Calculated properties

Formula & Space group & Case & Theory & Remark & Result \\
\hline
GaAgSSe & C2/m & constrained to the InGaSSe lattice & DFT (r2SCAN) & - & density of states N(E) averaged over approximately EF ± 0.2 eV 0.472 states/eV per atom \\
Mo₂ZrSi₆ & C222 & - & DFT (r2SCAN) & doubtful: the average over energy may be far from the value at the Fermi level itself, and can even change the other way & density of states N(E) averaged over approximately EF ± 0.2 eV 0.233 states/eV per atom \\
LaNi2Ge2 & I4/mmm & - & DFT (r2SCAN) & - & density of states N(E) averaged over approximately EF ± 0.2 eV 0.771 states/eV per atom \\
Zn3Ag & Cmmm & - & DFT (PBEsol) & - & density of states N(E) averaged over approximately EF ± 0.2 eV 0.253 states/eV per atom; Fermi velocity averaged over the Fermi surface 10.76 10⁵ m/s; polarization-averaged intraband plasma energy 8.934 eV; ρ0λ averaged over transport directions 8.245 10⁻¹⁶ Ω m² \\